(101)-twinned MnP-type NiSi with Ni replaced by Mo at the twin boundary, solute coverage 1.98 atoms/nm² by r2SCAN (remark: a lower structure may exist; the solute changed the boundary's structure; the functionals differ on the solute's moment) -> magnetic moment of the Mo solute 0.47 μB